DFT results

| Formula | Space group | Case | Theory | Result | experiment |
|---|---|---|---|---|---|
| monoclinic GeSiW | Pm, monoclinic | - | DFT (PBE) | a-axis length 4.657 Å; lattice parameter b 4.652 Å; c-axis length 8.063 Å | - |
| 4H-ZnSe | P63mc | - | DFT (r2SCAN) | a-axis length 4.003 Å; c-axis length 13.11 Å; density ρ 5.270 g/cc; mean NN distance 2.452 Å; closest atom–atom distance 2.451 Å | ZnSe (F-43m): density 5.26 g/cm³ (300 K) |
| monoclinic tellurium | C2, monoclinic | - | PBE+D3(BJ) | a-axis length 7.469 Å; lattice parameter b 4.318 Å; c-axis length 5.971 Å; density ρ 6.602 g/cc; mean NN distance 2.913 Å; average nearest-neighbor distance around Te (CN = 2) 2.914 Å | Te (hexagonal (trigonal symmetry), P3121): density 6.24 g/cm³ (298 K) |
| cubic trisodium bismuthide | - | - | DFT (r2SCAN) | a-axis length 7.606 Å | - |
| rhombohedral MgSb₂Zr | R3̄m, rhombohedral | Sn-for-Sb substitution (Sn(Sb)), 1/14 substitution | DFT (PBEsol) | a-axis length 3.982 Å; c-axis length 21.78 Å; mean distance between the dopant and its 6 nearest neighbours 2.947 Å; relative change in mean atomic volume -0.279 % | - |
| Hf3Zr2S5Te5 | P3m1 | Sc substituting for Zr (site 1 of 2), 25% Sc | r²SCAN+D3(BJ) | a-axis length 3.774 Å; c-axis length 31.98 Å; mean distance between the dopant and its 3 nearest neighbours 2.490 Å; relative change in mean atomic volume -0.401 % | - |
| CuPt-ordered As₂GaIn | - | Zn-for-In substitution (Zn(In)), 1/7 substitution | DFT (PBEsol) | a-axis length 4.116 Å; c-axis length 20.33 Å; mean distance between the dopant and its 4 nearest neighbours 2.422 Å; relative change in mean atomic volume -2.478 % | - |
| rhombohedral Ge₂HfN₄ | R3m, rhombohedral | - | DFT (PBEsol) | a-axis length 6.020 Å; c-axis length 15.04 Å | - |
| tetragonal chromium mononitride | I4/mmm, tetragonal | O-for-N substitution (O(N)), 1/16 substitution | DFT (PBEsol) | a-axis length 2.889 Å; c-axis length 4.071 Å; mean distance between the dopant and its 6 nearest neighbours 2.118 Å; relative change in mean atomic volume 0.558 % | - |
| cubic AlHfPd | F4̄3m, cubic | - | DFT (PBEsol) | a-axis length 6.140 Å; density ρ 8.948 g/cc; mean NN distance 2.659 Å; closest atom–atom distance 2.659 Å | - |
| B32 CdLi | - | Hg-for-Cd substitution (Hg(Cd)), 12.5% Hg-doped | DFT (PBEsol) | a-axis length 6.595 Å; mean distance between the dopant and its 8 nearest neighbours 2.851 Å; relative change in mean atomic volume -0.128 % | - |
| InAl6P7 | Cm | - | DFT (PBEsol) | a-axis length 6.769 Å; lattice parameter b 3.908 Å; c-axis length 22.47 Å | - |